Compound	System	Method	Remark	Result
β-Si3N4(0001) surface with 6.0 NH2/nm² and 6.0 NH/nm²	reaction N-SiH2(NEt2)* + N2H4 → N-SiH2(NHNH2)* + HNEt2 (co-reactant's ligand exchange; following N-H* + SiH2(NEt2)2 → N-SiH2(NEt2)* + HNEt2; the grafted Si is bonded to one NH of the surface), 1.50 nm² surface cell	r²SCAN+rVV10	-	saddle-point distance R(H···N) of the bond formed in the reaction 1.23 Å; saddle-point distance R(Si···N) of the bond formed in the reaction 2.06 Å; TS bond length of the scissile N-H bond 1.37 Å; TS bond length of the scissile Si-N bond 1.90 Å; TS imaginary frequency (lower bound) 1156 cm-1
Si(100)-2×1 slab with one OH on every dimer atom on one side of the row and one H on every dimer atom on the other	reaction O-H* + O-Sn(NMe2)3* → (O)2Sn(NMe2)2* + HNMe2 (later ligand exchange; following O-H* + Sn(NMe2)4 → O-Sn(NMe2)3* + HNMe2; the grafted Sn is bonded to one O of the surface), 1.18 nm² surface cell	r²SCAN+rVV10	-	saddle-point distance R(H···N) of the bond formed in the reaction 1.12 Å; saddle-point distance R(Sn···O) of the bond formed in the reaction 3.09 Å; TS bond length of the scissile O-H bond 1.41 Å; TS bond length of the scissile Sn-N bond 2.14 Å
otherwise clean InN(10-10)	reaction C2H5* → H* + C2H4(g) (β-hydride elimination; the group's β H atom goes to a surface N atom that is three or more bonds from its site) at two bonded surface atoms (In-C2H5 and N-H), 1.61 nm² cell	r²SCAN+rVV10	-	TS distance between the H and N atoms that become bonded 1.34 Å; d(C–H) at the TS (bond cleaved) 1.32 Å; R(In-C) in the transition-state geometry, shorter of the two bonds broken 2.23 Å; transition-state interatomic distance of the In–C bond broken in the reaction, larger of two values 3.14 Å; lower bound on the TS imaginary frequency 2018 cm-1
OH-terminated α-cristobalite SiO2(101) with 4.9 OH nm⁻² as single silanols	reaction O-H* + O-Sn(NMe2)3* → (O)2Sn(NMe2)2* + HNMe2 (later ligand exchange; following O-H* + Sn(NMe2)4 → O-Sn(NMe2)3* + HNMe2; the grafted Sn is bonded to one O of the surface), 1.63 nm² surface cell	r²SCAN+rVV10	the saddle covers only a later part of the step	saddle-point distance R(H···N) of the bond formed in the reaction 1.05 Å; saddle-point distance R(Sn···O) of the bond formed in the reaction 3.03 Å; TS bond length of the scissile O-H bond 1.63 Å; TS bond length of the scissile Sn-N bond 2.20 Å
amorphous Ta2O5 with 4.7 OH per nm²	reaction O-Zr(NMe2)3* + H2O → O-Zr(NMe2)2(OH)* + HNMe2 (co-reactant's ligand exchange; following O-H* + Zr(NMe2)4 → O-Zr(NMe2)3* + HNMe2; the grafted Zr is bonded to two O and one OH of the surface), 1.27 nm² cell	r²SCAN+rVV10	one patch of a glass that a learned potential made; the reference surface relaxed to a lower form; the starting fragment isn't quite the equation's	TS distance between the H and N atoms that become bonded 1.68 Å; TS distance between the Zr and O atoms that become bonded 3.03 Å; d(O–H) at the TS (bond cleaved) 1.01 Å; d(Zr–N) at the TS (bond cleaved) 2.13 Å; lower bound on the TS imaginary frequency 79 cm-1